First-principles data

Compound	Symmetry	System	Functional	Remark	Result	measured
ReSSe	No. 187	-	LDA	-	density of states within about 0.2 eV of the Fermi level 0.839 states/eV per atom	-
Cd5MgSe3Te3	No. 156	+0.5% axial strain in the [0001] direction	PBEsol	doubtful: the gap is so narrow that the bands may be inverted	hole mass (harmonic mean over directions) 0.174 m_e	-
HfNiSi	F-43m	-1.5% biaxial strain in the (001) plane	PBE0	-	calculated band gap 1.52 eV	-
MoReSe4	-	sheet	PBEsol	-	work function 4.39 eV	-
In4PBi3	No. 38	+1% axial strain in the [010] direction	LDA	-	density of states within about 0.2 eV of the Fermi level 0.454 states/eV per atom; energy relative to the unstrained cell 0.068 meV/atom; uniaxial stress, positive in tension 0.166 GPa	-
TiZrBa2O6	No. 99	-3.6% biaxial strain parallel to (001), zero out-of-plane strain	MACE-MPA-0+D3(BJ) (machine-learned potential)	-	energy relative to the unstrained cell 49.53 meV/atom; mean in-plane stress, positive in tension -17.02 GPa	-
Pb2P2O7	No. 14	+3% (001) biaxial strain	PBE	-	energy relative to the unstrained cell 4.333 meV/atom; mean in-plane stress, positive in tension 1.245 GPa	-
SnSiO4	No. 113	-	rigid-ion Morse (force field)	-	volume 10.1 Å³/atom	-
SrRbI3	No. 62	-	PBE	-	formation energy -1.83 eV/atom	-
CdZnW2O8	P2	+1% uniaxial strain along [010]	CHGNet 0.3.0 (machine-learned potential)	-	volume 12.5 Å³/atom	-
ilmenite-type MgSnO3	R-3	at 2.5 GPa	HSE06@PBE	-	calculated band gap 4.55 eV	MgSnO3 (phase not stated): optical gap 3.38 eV (film, direct allowed, spray-deposited from 1:1 Mg:Sn solution, annealed at 500 C, Tauc plot)
AlCuO2	No. 122	-	PBE	-	formation energy -1.83 eV/atom	-
MoWS3Se	No. 8	shear strain of +2.25% between the [001] and [010] directions	r²SCAN+D3(BJ)	-	mean distance to the nearest neighbour 2.414 Å; shortest distance from Mo to its first shell of neighbours 2.393 Å; longest distance from Mo to its first shell of neighbours 2.528 Å	-
ReMoO6	P4212	-3% biaxial strain in the (100) plane, other dimensions held	PBEsol	-	density of states within about 0.4 eV of the Fermi level 0.150 states/eV per atom; energy relative to the unstrained cell 27.03 meV/atom; mean in-plane stress, positive in tension -11.79 GPa	-
SnNiAg2	No. 225	at p = 6 GPa	PBEsol	-	lattice constant a 6.296 Å; density 10.46 g/cm³; mean distance to the nearest neighbour 2.726 Å; shortest distance from Ag to its first shell of neighbours 2.726 Å; longest distance from Ag to its first shell of neighbours 2.726 Å; change in volume -4.388 %	-
B4P3N	P-43m	-	SevenNet-l3i5 (machine-learned potential)	-	Vickers hardness (empirical estimate) 18.88 GPa; longitudinal speed of sound in a polycrystal 10.29 km/s; transverse speed of sound in a polycrystal 6.388 km/s; elastic Debye temperature 967.6 K	-
LiPt2Fe	No. 123	-	PBEsol	not the ground state	elastic constant C12 139.4 GPa; elastic constant C13 157.2 GPa; elastic constant C33 185.1 GPa; elastic constant C44 77.79 GPa; largest spin moment on one atom 3.125 μB; Drude plasma energy (mean over directions) 5.997 eV	-
GaCuTe2	No. 141	-	PBEsol+D3(BJ)	doubtful: it includes the strain energy of another functional's geometry	energy relative to the I-42d structure 72.17 meV/atom	-
Pd3Ag2Au4Sb3	No. 156	same cell size and shape as Au4Cu2Pd3Sb3	PBE	-	calculated band gap 0.00 eV	-
In8Se5S3	No. 156	shear strain of +0.75% between the [1-100] and [11-20] directions	MACE-MPA-0+D3(BJ) (machine-learned potential)	-	energy relative to the unstrained cell 0.110 meV/atom; shear stress 0.163 GPa	-
AlGa5As6	No. 156	-1.6% axial strain in the [1-100] direction	PBE	-	mean electron effective mass 0.03 m_e	-
CuCoAl2	No. 123	+1.6% axial strain in the [110] direction	LDA	without LO-TO splitting	highest zone-center phonon frequency 388 cm-1	-
Bi3Tl2LiSe6	No. 12	-1.5% (010) biaxial strain	PET-OMat-S (machine-learned potential)	-	volume 28.3 Å³/atom	-
AlYO3	No. 155	-	PBEsol	-	bulk modulus 182 GPa	AlYO3 (Pnma): bulk modulus 200.4 GPa